DFT results

Compound  Space group  System  Theory  Remark  Result
LiInSeTe  R3m  -  PBEsol  -  theoretical VBM–CBM gap 0.97 eV
SnZrCl6  R-3  -  PBEsol  doubtful: two programs disagree under PBEsol  hole effective mass (harmonic mean over directions) 1.604 m₀
Nb2Ni2GeSi  P4mm  -  r2SCAN  -  volume per atom 13.9 Å^3/atom
HgSnF6  R-3  -  vdW-DF2  -  theoretical VBM–CBM gap 2.26 eV
SrAg  R-3m  -  HSE06  -  theoretical VBM–CBM gap 0.00 eV
antimony tribromide (SbBr3)  P-1  -  HSE06+D3(BJ)  -  lowest zone-centre optic mode frequency (negative when imaginary) 44.22 cm-1
Ta6Nb  R-3  -  WC  -  DOS near E_F (about ±0.2 eV) 1.395 states/eV per atom
NaVOBr3Cl  P1  -  r2SCAN+rVV10  doubtful  conduction-band effective mass 2.13 m₀
InGa4PAs4  R3m  at 3 GPa  GFN1-xTB (tight binding)  without LO-TO splitting  highest-frequency Γ mode without LO–TO splitting 348 cm-1
Li2PdF3Cl  Amm2  -  r2SCAN  doubtful  conduction-band effective mass 0.89 m₀
Ca2PtIn  P4/mmm  -  LDA (VWN)  -  DOS near E_F (about ±0.2 eV) 0.521 states/eV per atom
InGaSb2P4  Amm2  -  optPBE-vdW  -  ΔH_f 0.05 eV/atom
Sr6SnS8  Fm-3m  -  RS-DDH  -  theoretical VBM–CBM gap 2.69 eV
CaSnSb2O8  Cmmm  -  PBEsol  doubtful: it relaxed to a cell whose proportions differ from the given one's by over 8%  hole effective mass (harmonic mean over directions) 1.616 m₀; Voigt–Reuss–Hill shear modulus 77.10 GPa; Hill Young's modulus E_H 199.5 GPa; Poisson's ratio from the Hill-averaged bulk and shear moduli 0.294; longitudinal sound velocity v_l (polycrystalline) 6.714 km s⁻¹
Cu4PtAl5  P4/mmm  -  EAM (force field)  doubtful: it relaxed to a cell whose proportions differ from the given one's by over 8%; without LO-TO splitting  highest-frequency Γ mode without LO–TO splitting 297 cm-1
titanite-type CaSi2O5  -  -  AM05  -  theoretical VBM–CBM gap 4.98 eV